Simulation summary

CaSrHf₂O₆ [P4/mmm] was studied in SevenNet-0 (machine-learned potential), where its shear modulus (VRH average) equals 90.16 GPa, its polycrystalline Young's modulus (Hill) equals 229.3 GPa, its elastic stiffness coefficient c11 equals 341.8 GPa, its elastic stiffness coefficient c12 equals 82.05 GPa, its elastic stiffness coefficient c13 equals 79.78 GPa and its elastic stiffness coefficient c33 equals 338.4 GPa.
Within PBE+D3, LiC [Immm] (-1.2% biaxial strain in the (001) plane) is found to have a total energy per atom referenced to zero strain of 1.425 meV atom⁻¹ and a direction-averaged in-plane stress σip (positive for tension) of -1.588 GPa.
ordered Hf₀.₅Zr₀.₅O₂ [P4̄m2] (+1% biaxial strain in the (110) plane) was studied in DFT (PBE), where its total energy per atom referenced to zero strain equals 2.415 meV atom⁻¹ and its direction-averaged in-plane stress σip (positive for tension) equals 3.563 GPa.
Within vdW-DF2, Hf₂TiO₆ [P3̄m1] (on the lattice of Hf2ZrO6) is found to have a theoretical minimum direct band gap of 1.888 eV.
Nb2O5 [Pmm2] was studied in DFT (PBEsol), where its largest Nb–ligand distance in the first coordination shell equals 2.287 Å.
In₄Ga₂P₃Sb₃ [Cm] (-0.8% biaxial strain in the (001) plane) was studied in MACE-MPA-0+D3(BJ) (machine-learned potential), where its cell volume per atom equals 27.6 Å^3/atom.
Within DFT (PBE), KNO3 [R3m] (+1% uniaxial strain along [1-100]) (remark: without LO-TO splitting) is found to have a maximum zone-center phonon frequency (no LO-TO splitting) of 1342 cm⁻¹.
Within PBE+SOC, WMoN2 [Pmm2] (+1% biaxial strain in the (010) plane) is found to have a density of electronic states g(E) within roughly 0.2 eV on either side of the Fermi level of 0.521 states/eV per atom and an avg. Fermi velocity vF of 5.368 10⁵ m/s.